compound	symmetry	case	functional	remark	result
Al8BaCa3	Cm	In incorporated on the Al sublattice (site 2 of 4), sublattice concentration 1/24	r2SCAN	-	energy of substitution -0.08 eV
AlCo2Ge	P4/mmm	neutral vacant Ge site, 32-atom host supercell, chemical potentials taken from the elemental phases	SevenNet-0 (machine-learned potential)	doubtful: it relaxed to a cell whose proportions differ from the given one's by over 8%	defect formation energy 1.02 eV
HfTa2Si2	P4/mbm	-	PBEsol	-	density of states within about 0.4 eV of the Fermi energy 0.296 states/eV per atom; shear modulus (VRH average) 129.6 GPa; Young's modulus (Voigt–Reuss–Hill average) 319.9 GPa; C11 389.5 GPa; C12 91.80 GPa; C13 129.6 GPa
AlSbTeZn	R3m	(11-20) face, 6.5 Å thick layer	TM	-	theoretical electronic band gap 0.65 eV